Simulation summary

HSE06 (partly with r²SCAN force constants) + T-matrix and Boltzmann transport gives Sr on Si's site in zinc-blende GeSi [F-43m] (ordered model, neutral, Sr relaxed off the site, like an interstitial beside a vacancy, 1e20 defects/cm³) (remark: the same calculation in r2SCAN missed its lab check; rough, as its electronic state depends on the k-points; the real, disordered material conducts heat much less well; rough, as an atom is too loosely held to be harmonic) a lattice contribution to the thermal conductivity at 200 K of 35.3 W/m-K, a lattice contribution to the thermal conductivity at 400 K of 23.1 W/m-K and a lattice contribution to the thermal conductivity at 600 K of 18.6 W/m-K.
HSE06 (partly with r²SCAN force constants) + T-matrix and Boltzmann transport predicts that tantalum at an interstitial site in zinc-blende BP (charge state +1, free-carrier scattering neglected, defect concentration 1 × 10²⁰ cm⁻³) (remark: the same calculation in r2SCAN missed its lab check on dopants that give free carriers; from a small supercell, whose images affect the defect strongly) has a lattice contribution to the thermal conductivity at 200 K of 108 W/m-K, a lattice contribution to the thermal conductivity at 400 K of 65.3 W/m-K and a lattice contribution to the thermal conductivity at 600 K of 52.3 W/m-K.
PBEsol (partly with r²SCAN force constants) + T-matrix and Boltzmann transport predicts that interstitial Si in alpha-Ga2O3 [R-3c] (charge +4, no free-carrier scattering, 1e20 defects/cm³, averaged over directions) (remark: the same calculation in r2SCAN missed its lab check on dopants that give free carriers; the defect's scattering is probably a little low) has a lattice contribution to the thermal conductivity at 200 K of 16.0 W/m-K, a lattice contribution to the thermal conductivity at 400 K of 8.54 W/m-K and a lattice contribution to the thermal conductivity at 600 K of 6.03 W/m-K.
PBEsol (partly with r²SCAN force constants) + T-matrix and Boltzmann transport predicts that substitutional palladium on the magnesium site in periclase (MgO) (defect conc. 1E20/cm³, zero charge, 2 unpaired e⁻) (remark: the same calculation in r2SCAN missed its lab check; leaves out scattering by the defect's spin or reorientation) has a lattice contribution to the thermal conductivity at 200 K of 58.4 W/m-K, a lattice contribution to the thermal conductivity at 400 K of 31.5 W/m-K and a lattice contribution to the thermal conductivity at 600 K of 20.8 W/m-K.
HSE06 (partly with r²SCAN force constants) + T-matrix and Boltzmann transport gives substitutional titanium on the boron site in cubic BAs (defect charge -1, 2S = 2, off-center Ti (vacancy-interstitial-like geometry), n_def = 1×10²⁰ cm⁻³, phonon-carrier scattering not included) (remark: the same calculation in r2SCAN missed its lab check on dopants that give free carriers; leaves out scattering by the defect's spin or reorientation; from a small supercell, whose images affect the defect strongly) a lattice contribution to the thermal conductivity at 200 K of 145 W/m-K, a lattice contribution to the thermal conductivity at 400 K of 78.3 W/m-K and a lattice contribution to the thermal conductivity at 600 K of 59.7 W/m-K.
r²SCAN + T-matrix and Boltzmann transport predicts that substitutional lead on the carbon site in 3C-SiC (q = +3, S = 3/2, without phonon–carrier scattering, n_def = 1×10²⁰ cm⁻³) (remark: this method missed its lab check on dopants that give free carriers; the defect's scattering is probably a little low; leaves out scattering by the defect's spin or reorientation) has a lattice contribution to the thermal conductivity at 200 K of 173 W/m-K, a lattice contribution to the thermal conductivity at 400 K of 129 W/m-K and a lattice contribution to the thermal conductivity at 600 K of 101 W/m-K.
PBEsol (partly with r²SCAN force constants) + T-matrix and Boltzmann transport gives substitutional nitrogen on the oxygen site in bixbyite In2O3 (charge state -1, free-carrier scattering neglected, defect concentration 1 × 10²⁰ cm⁻³) (remark: the same calculation in r2SCAN missed its lab check on dopants that give free carriers; the defect's scattering is probably a little low) a lattice contribution to the thermal conductivity at 200 K of 21.6 W/m-K, a lattice contribution to the thermal conductivity at 400 K of 9.09 W/m-K and a lattice contribution to the thermal conductivity at 600 K of 6.02 W/m-K.
HSE06 (partly with r²SCAN force constants) + T-matrix and Boltzmann transport gives substitutional nickel on the aluminum site in B3 AlAs (defect conc. 1E20/cm³, zero charge, 3 unpaired e⁻) (remark: the same calculation in r2SCAN missed its lab check; leaves out scattering by the defect's spin or reorientation) a lattice contribution to the thermal conductivity at 200 K of 66.3 W/m-K, a lattice contribution to the thermal conductivity at 400 K of 37.2 W/m-K and a lattice contribution to the thermal conductivity at 600 K of 26.2 W/m-K.